Formula; Case; Method; Remark; Result
O vacancy near the interface of SiO2 on the (0001) and (000-1) faces of 4H-SiC; 5.2 Å into the amorphous SiO2 from interface 1, the Si face, (0001), of 4H-SiC against SiO2, total charge 0, reaction: Si-Si + H2 → Si-H + H-Si; r2SCAN+rVV10; "one path at one site in one model; not checked against measurements"; "Ea (forward) 2.01 eV; Ea,rev 3.25 eV; energy of reaction (final minus initial state) -1.24 eV"
O_3≡Si• defect near the SiO2/Si(001) interface (model 3); 3.6 Å into the amorphous SiO2 from interface 2, total charge 0, reaction: Si-H + HF → Si-F + H2; RPBE; "one path at one site in one model; more than one step, with one saddle converged; not checked against measurements"; "Ea (forward) 1.56 eV; Ea,rev 2.41 eV"
model 2 of the a-SiO2/a-InGaZnO4 interface with a nearby oxygen vacancy; 5.4 Å into the amorphous SiO2 from interface 1, total charge 0, reaction: Si-Si + HCl → Si-Cl + H-Si; r2SCAN+rVV10; "one path at one site in one model; may include a change elsewhere in the stack; not checked against measurements"; "Ea (forward) 1.67 eV; Ea,rev 1.35 eV; energy of reaction (final minus initial state) 0.32 eV"
regular Si-Si bond near the SiO2/strained-Si0.75Ge0.25(001) interface (lattice-matched in plane to Si); 1.6 Å into the Si0.75Ge0.25 from interface 1, total charge 0, reaction: Si-Si + H2 → Si-H + H-Si; DFT-r2SCAN; "one path at one site in one model; the reactants have a lower arrangement; not checked against measurements"; "Ea (forward) 1.54 eV; energy of reaction (final minus initial state) -0.04 eV"